Calculated properties

r2SCAN with HSE06 band edges predicts that Cr at an interstitial site (Cr(i)) in ZnInGaO4 (space group R3m) (remark: a lower state may be missing; an unsure finite-size correction; the guest may have taken a host atom's site) has a ZPL of the conduction-band-to-defect transition (initial charge state +4) of 1.86 eV, an E_rel (e⁻ capture at q = +4) of 1.08 eV and an emission bandwidth at 300 K for electron capture by a center of charge +4 of 0.61 eV. DD-RSH-CAM gives a Ta-on-Ge substitution (TaGe) in cristobalite-like GeSe2 (space group I-42d) (remark: this method missed its lab check on levels) a ZPL of the conduction-band-to-defect transition (initial charge state +1) of 1.62 eV, an E_rel (e⁻ capture at q = +1) of 0.18 eV, a mean phonon energy of the q → q − 1 electron-capture transition with q = +1 of 29 meV, a lower bound to the Huang-Rhys S factor for electron capture at a centre in charge state +1 of 6.2, a classical electron capture barrier for charge state +1 of 2.93 eV and an emission maximum assuming radiative electron capture by a center of charge +1 of 1.44 eV. r2SCAN with HSE06 band edges predicts that W on Hf's site in HfZrO4 (space group Cmmm) has a ZPL (h⁺ capture at q = +1) of 2.99 eV, a relaxation energy for hole capture in charge state +1 of 1.06 eV, an average vibrational quantum for hole capture by a center of charge +1 of 79 meV, a HR factor S, lower limit (h⁺ capture, charge state +1) of 13.4, a classical barrier height Eb for nonradiative h⁺ capture at q = +1 of 0.88 eV and an emission FWHM at 300 K for hole capture in charge state +1 of 0.71 eV. r2SCAN with HSE06 band edges gives a C-on-Zn substitution (CZn) in zinc-blende ZnSe a ZPL of the conduction-band-to-defect transition (initial charge state +1) of 1.23 eV, an E_rel (e⁻ capture at q = +1) of 0.83 eV, a mean phonon energy of the q → q − 1 electron-capture transition with q = +1 of 30 meV, a lower bound to the Huang-Rhys S factor for electron capture at a centre in charge state +1 of 28.1 and a classical electron capture barrier for charge state +1 of 0.05 eV.